Compound & Space group & System & Functional & Remark & Result \\
\hline
Th$_{2}$SnPbS$_{6}$ & Pm & 1 + 1 superlattice & MACE-MPA-0+D3(BJ) (machine-learned potential) & - & Hill-averaged shear modulus G$_{H}$ 29.03 GPa; Young's modulus (Voigt–Reuss–Hill average) 75.31 GPa; maximum phonon frequency at Γ (simulation cell) 311.1 cm^-1; Hill-averaged Poisson ratio 0.297; speed of sound (longitudinal, polycrystalline) 3.879 km/s; shear sound speed (polycrystalline) 2.084 km/s \\
K$_{2}$AlInSb$_{2}$ & P2/m & 2 + 2 superlattice & PET-OMAD-S (machine-learned potential) & - & Hill-averaged shear modulus G$_{H}$ 8.08 GPa; Young's modulus (Voigt–Reuss–Hill average) 21.62 GPa; Hill-averaged Poisson ratio 0.338; speed of sound (longitudinal, polycrystalline) 2.949 km/s; shear sound speed (polycrystalline) 1.459 km/s; θ$_{D}$ from elastic constants 150.8 K \\
PdAg$_{4}$ & Immm & - & PET-OMAD-S (machine-learned potential) & - & Hill-averaged shear modulus G$_{H}$ 41.42 GPa; Young's modulus (Voigt–Reuss–Hill average) 112.1 GPa; maximum phonon frequency at Γ (simulation cell) 180.3 cm^-1; Hill-averaged Poisson ratio 0.353; speed of sound (longitudinal, polycrystalline) 4.055 km/s; shear sound speed (polycrystalline) 1.935 km/s \\
Hf$_{4}$InGaC$_{2}$ & P$\bar{3}$m1 & 3 + 3 superlattice & PET-MAD-S 1.6 (machine-learned potential) & - & Hill-averaged shear modulus G$_{H}$ 91.23 GPa; Young's modulus (Voigt–Reuss–Hill average) 219.1 GPa; Hill-averaged Poisson ratio 0.201; speed of sound (longitudinal, polycrystalline) 4.623 km/s; shear sound speed (polycrystalline) 2.829 km/s; θ$_{D}$ from elastic constants 363.1 K \\
MoWPt$_{4}$Co$_{2}$ & C2/m & 2 + 2 superlattice & SevenNet-l3i5 (machine-learned potential) & - & Hill-averaged shear modulus G$_{H}$ 48.90 GPa; Young's modulus (Voigt–Reuss–Hill average) 137.5 GPa; Hill-averaged Poisson ratio 0.406; speed of sound (longitudinal, polycrystalline) 4.263 km/s; shear sound speed (polycrystalline) 1.695 km/s; θ$_{D}$ from elastic constants 235.2 K \\
ordered Mg$_{2.5}$Cd$_{2.5}$Y & Pmmm & 1 + 1 superlattice & PET-OMat-S (machine-learned potential) & - & Hill-averaged shear modulus G$_{H}$ 19.05 GPa; Young's modulus (Voigt–Reuss–Hill average) 49.70 GPa; Hill-averaged Poisson ratio 0.305; speed of sound (longitudinal, polycrystalline) 3.656 km/s; shear sound speed (polycrystalline) 1.938 km/s; θ$_{D}$ from elastic constants 225.1 K \\
Zr$_{2}$Ta$_{2}$FeCo & P422 & 2 + 2 superlattice & EAM (force field) & doubtful: it relaxed to a cell whose proportions differ from the given one's by over 8% & Hill-averaged shear modulus G$_{H}$ 49.39 GPa; Young's modulus (Voigt–Reuss–Hill average) 133.4 GPa; Hill-averaged Poisson ratio 0.351; speed of sound (longitudinal, polycrystalline) 4.450 km/s; shear sound speed (polycrystalline) 2.132 km/s; θ$_{D}$ from elastic constants 278.8 K \\
CoPtNi & P$\bar{6}$m2 & - & MACE-MPA-0 (machine-learned potential) & - & Hill-averaged shear modulus G$_{H}$ 84.54 GPa; Young's modulus (Voigt–Reuss–Hill average) 224.2 GPa; elastic constant C$_{11}$ 347.5 GPa; elastic constant C$_{12}$ 161.0 GPa; elastic constant C$_{13}$ 122.0 GPa; elastic constant C$_{33}$ 432.7 GPa \\
V$_{4}$InGaC$_{2}$ & P$\bar{3}$m1 & 2 + 2 superlattice & MACE-MPA-0 (machine-learned potential) & - & Hill-averaged shear modulus G$_{H}$ 83.82 GPa; Young's modulus (Voigt–Reuss–Hill average) 215.5 GPa; Hill-averaged Poisson ratio 0.285; speed of sound (longitudinal, polycrystalline) 6.429 km/s; shear sound speed (polycrystalline) 3.523 km/s; θ$_{D}$ from elastic constants 501.6 K \\
Ba$_{2}$AgAuIn & Pmmn & 2 + 2 superlattice & PET-MAD-S 1.6 (machine-learned potential) & - & Hill-averaged shear modulus G$_{H}$ 14.37 GPa; Young's modulus (Voigt–Reuss–Hill average) 37.74 GPa; Hill-averaged Poisson ratio 0.313; speed of sound (longitudinal, polycrystalline) 2.678 km/s; shear sound speed (polycrystalline) 1.398 km/s; θ$_{D}$ from elastic constants 147.7 K \\
NbGeO4 & Cmmm & 1 + 1 superlattice & MACE-MPA-0 (machine-learned potential) & - & Hill-averaged shear modulus G$_{H}$ 93.22 GPa; Young's modulus (Voigt–Reuss–Hill average) 240.4 GPa; maximum phonon frequency at Γ (simulation cell) 609.4 cm^-1; Hill-averaged Poisson ratio 0.289; speed of sound (longitudinal, polycrystalline) 7.425 km/s; shear sound speed (polycrystalline) 4.043 km/s \\
V$_{4}$PdIn & Cmmm & - & PET-OMAD-S (machine-learned potential) & - & Hill-averaged shear modulus G$_{H}$ 58.12 GPa; Young's modulus (Voigt–Reuss–Hill average) 155.8 GPa; maximum phonon frequency at Γ (simulation cell) 327.4 cm^-1; Hill-averaged Poisson ratio 0.340; speed of sound (longitudinal, polycrystalline) 5.431 km/s; shear sound speed (polycrystalline) 2.672 km/s \\
TiIr$_{5}$ & Cmmm & - & SevenNet-0 (machine-learned potential) & - & Hill-averaged shear modulus G$_{H}$ 63.96 GPa; Young's modulus (Voigt–Reuss–Hill average) 178.6 GPa; Hill-averaged Poisson ratio 0.396; speed of sound (longitudinal, polycrystalline) 4.416 km/s; shear sound speed (polycrystalline) 1.829 km/s; θ$_{D}$ from elastic constants 252.1 K \\
ordered Ba$_{0.5}$Sr$_{0.5}$Sb$_{2}$ & P$\bar{1}$ & 2 + 2 superlattice & PET-OMat-S (machine-learned potential) & - & Hill-averaged shear modulus G$_{H}$ 15.38 GPa; Young's modulus (Voigt–Reuss–Hill average) 39.09 GPa; Hill-averaged Poisson ratio 0.271; speed of sound (longitudinal, polycrystalline) 2.929 km/s; shear sound speed (polycrystalline) 1.642 km/s; θ$_{D}$ from elastic constants 167.1 K \\
MnFeNi4GaSi & P4/mmm & 1 + 1 superlattice & MACE-MPA-0 (machine-learned potential) & - & Hill-averaged shear modulus G$_{H}$ 69.39 GPa; Young's modulus (Voigt–Reuss–Hill average) 183.1 GPa; elastic constant C$_{11}$ 205.3 GPa; elastic constant C$_{12}$ 118.6 GPa; elastic constant C$_{13}$ 165.4 GPa; elastic constant C$_{33}$ 267.5 GPa \\
Sc$_{4}$CuAuZnAl & R3m & 1 + 1 superlattice & MACE-MPA-0 (machine-learned potential) & - & Hill-averaged shear modulus G$_{H}$ 39.91 GPa; Young's modulus (Voigt–Reuss–Hill average) 101.9 GPa; maximum phonon frequency at Γ (simulation cell) 248.3 cm^-1; Hill-averaged Poisson ratio 0.277; speed of sound (longitudinal, polycrystalline) 4.695 km/s; shear sound speed (polycrystalline) 2.608 km/s \\